Simulation summary

[HSE06] monoclinic HfO2 [P21/c], iron at an interstitial site, charge -1, spin 1/2, about C1 symmetry, nucleus: Hf with 7 O at 2.05 to 2.30 Å and 1 Fe at 2.62 Å, 2.62 Å from the atom with the most spin (remark: hardly checked against measurements for such a metal; the orbital term is left out, and may be large; the isotropic part lacks core polarization): isotropic hyperfine coupling constant of ¹⁷⁷Hf = -22.6 MHz, dipolar ¹⁷⁷Hf hyperfine coupling constant T (A∥ = a_iso + 2T) = -3.32 MHz